First-principles data

When a Znᵢ center in Al₇BN₈ (Cm) (ordered alloy) is calculated with hybrid DFT (HSE06) (remark: the guest may have taken a host atom's site; this charge state isn't settled), the distance from the Zn atom to its nearest neighbour, N (charge 0) is 1.95 Å.
When interstitial sulfur (Sᵢ) diffusion in CMo₂ (Pbcn) (at the energy minimum S displaces one C atom and sits on its lattice site) is calculated with r²SCAN+rVV10 on rescaled r²SCAN geometries (remark: not checked against measurements; the lowest interstitial has a host atom off its site, which may take a high barrier to reach; in the undisturbed crystal it would dissolve less, bind to vacancies more strongly and perhaps move faster; reaching this path from the most stable site may cost more), the migration barrier for diffusion in three dimensions (without zero-point energy) is 2.56 eV and the migration barrier for diffusion in three dimensions (with zero-point energy from r2SCAN) is 2.56 eV.
When an In atom (bonded to 5 O; to 4 O without the defect; 3.42 Å from the defect) at an O vacancy (charge +2; the missing O was bonded to 2 Ga and 2 Zn; nearest metals Ga at 2.1 Å, Zn at 2.2 Å, Zn at 2.3 Å, Ga at 2.4 Å and In at 3.4 Å) in amorphous InGaZnO4 (cooled at 3 K/ps) is calculated with DFT (r2SCAN) (remark: such values missed their lab check, which had only other elements; a learned potential made the glass), the quadrupole coupling C_Q of ¹¹⁵In is -252 MHz and the field-gradient asymmetry η is 0.80.
When a bilayer of SnSSe (Se-Sn-S from the bottom) on ZrS2 in AbC AcB stacking (sites lettered from the bottom, anions in capitals, strained to a common lattice) is calculated with DFT (LDA) (remark: not checked against measurements), the valence band maximum relative to the vacuum above is -6.286 eV and the conduction band minimum relative to the vacuum above is -5.677 eV.
When As on O's site in alpha-Al2O3 (R-3c) (net spin 0 μB at charge +1 and 1 μB at charge 0) is calculated with DFT (r2SCAN) (remark: this method missed its lab check), the transition level above valence band (+1/0) is 2.91 eV and the transition level below conduction band (+1/0) is 4.24 eV.
When Hf-on-Ga substitutional defect near the amorphous HfO₂/amorphous InGa₃Zn₂O₈ heterointerface (interface 1, depth 1.4 Å into a-InGa₃Zn₂O₈, 5 oxygen neighbors) is calculated with TASK (remark: one site in one model; shallow levels aren't counted; includes a wider rearrangement of the stack), the stable charge across the gap of amorphous InGa3Zn2O8 is 1 e.
When the gas-phase reaction NiCl2(OMe2) → NiCl2 + Me2O is calculated with a collision-limit estimate on CCSD(T)//PBE0-D3(BJ) (remark: not checked against measurements; the program warned about an electronic state), the log10 of an upper bound on the high-pressure rate constant in s⁻¹ (200 °C) is 6.1, the log10 of an upper bound on the high-pressure rate constant in s⁻¹ (300 °C) is 7.9 and the log10 of an upper bound on the high-pressure rate constant in s⁻¹ (400 °C) is 9.2.
When Ba/Mo co-doped tetragonal HfO₂ (P42/nmc) with 3.12% Ba and 3.12% Mo on the cation sites (zero stress, one Hf₃₀BaMoO₆₄ special quasirandom structure (SQS)) is calculated with r²SCAN+rVV10 (remark: this method missed its lab check), the energy relative to the polar Pca21 phase is 37.7 meV per formula unit.